First-principles data

formula, space group, case, method, result
LuSi2SrZn2, P-3m1, -, PBEsol, ab-plane ρ × λ 14.69 10⁻¹⁶ Ω m²; out-of-plane (c-axis) ρλ product 53.46 10⁻¹⁶ Ω m²; polycrystalline Poisson's ratio ν (Hill average) 0.235; polycrystalline longitudinal elastic wave velocity v_l 4.675 km s⁻¹; polycrystalline transverse sound velocity 2.752 km s⁻¹; Debye temperature from elastic constants 332.3 K
ordered Hf0.25Ti0.75, P4/mmm, -, PBEsol, ab-plane ρ × λ 5.658 10⁻¹⁶ Ω m²; out-of-plane (c-axis) ρλ product 5.721 10⁻¹⁶ Ω m²
GaGeSi2, R3m, -, r2SCAN, ab-plane ρ × λ 10.73 10⁻¹⁶ Ω m²; out-of-plane (c-axis) ρλ product 5.002 10⁻¹⁶ Ω m²
CuTi5, P4/mmm, -, PBEsol, ab-plane ρ × λ 9.189 10⁻¹⁶ Ω m²; out-of-plane (c-axis) ρλ product 18.35 10⁻¹⁶ Ω m²; polycrystalline Poisson's ratio ν (Hill average) 0.325; polycrystalline longitudinal elastic wave velocity v_l 5.935 km s⁻¹; polycrystalline transverse sound velocity 3.021 km s⁻¹; Debye temperature from elastic constants 402.3 K
MgNbPt2, P4/mmm, -, r2SCAN, ab-plane ρ × λ 12.89 10⁻¹⁶ Ω m²; out-of-plane (c-axis) ρλ product 12.78 10⁻¹⁶ Ω m²
D022 Ga3Nb, -, -, PBEsol, ab-plane ρ × λ 49.04 10⁻¹⁶ Ω m²; out-of-plane (c-axis) ρλ product 36.24 10⁻¹⁶ Ω m²
Hf2NSn, R3m, -, r2SCAN, ab-plane ρ × λ 10.13 10⁻¹⁶ Ω m²; out-of-plane (c-axis) ρλ product 31.98 10⁻¹⁶ Ω m²
NiRu2, P-3m1, biaxially strained by +1.6% in the (0001) plane, r2SCAN, "ab-plane ρ × λ 3.964 10⁻¹⁶ Ω m²; out-of-plane (c-axis) ρλ product 6.040 10⁻¹⁶ Ω m²; average in-plane normal stress (+ tensile, − compressive) 9.486 GPa"
SnTiZr2, P4/mmm, -, r2SCAN, ab-plane ρ × λ 14.40 10⁻¹⁶ Ω m²; out-of-plane (c-axis) ρλ product 12.47 10⁻¹⁶ Ω m²
AuNiTe2, R-3m, -, r2SCAN, ab-plane ρ × λ 8.389 10⁻¹⁶ Ω m²; out-of-plane (c-axis) ρλ product 10.19 10⁻¹⁶ Ω m²
Rh3In, I4/mmm, on the lattice of Pd3In, PBEsol, ab-plane ρ × λ 17.81 10⁻¹⁶ Ω m²; out-of-plane (c-axis) ρλ product 25.46 10⁻¹⁶ Ω m²
As2HfNbSi2, P4mm, -, PBEsol, ab-plane ρ × λ 17.69 10⁻¹⁶ Ω m²; out-of-plane (c-axis) ρλ product 76.94 10⁻¹⁶ Ω m²; polycrystalline Poisson's ratio ν (Hill average) 0.224; polycrystalline longitudinal elastic wave velocity v_l 5.974 km s⁻¹; polycrystalline transverse sound velocity 3.564 km s⁻¹; Debye temperature from elastic constants 461.2 K
MgNiP, P4/nmm, -, PBEsol, ab-plane ρ × λ 11.55 10⁻¹⁶ Ω m²; out-of-plane (c-axis) ρλ product 14.81 10⁻¹⁶ Ω m²; polycrystalline Poisson's ratio ν (Hill average) 0.276; polycrystalline longitudinal elastic wave velocity v_l 6.538 km s⁻¹; polycrystalline transverse sound velocity 3.637 km s⁻¹; Debye temperature from elastic constants 501.7 K
CuW, P4/mmm, constrained to the WIr lattice, PBEsol, ab-plane ρ × λ 6.708 10⁻¹⁶ Ω m²; out-of-plane (c-axis) ρλ product 10.16 10⁻¹⁶ Ω m²
SbTiZn2, I-4m2, constrained to the ZrZn2Sb lattice, r2SCAN, ab-plane ρ × λ 15.13 10⁻¹⁶ Ω m²; out-of-plane (c-axis) ρλ product 23.24 10⁻¹⁶ Ω m²
NiYZn4, P-6m2, -, PBEsol, ab-plane ρ × λ 13.31 10⁻¹⁶ Ω m²; out-of-plane (c-axis) ρλ product 10.05 10⁻¹⁶ Ω m²; polycrystalline Poisson's ratio ν (Hill average) 0.278; polycrystalline longitudinal elastic wave velocity v_l 4.976 km s⁻¹; polycrystalline transverse sound velocity 2.758 km s⁻¹; Debye temperature from elastic constants 367.2 K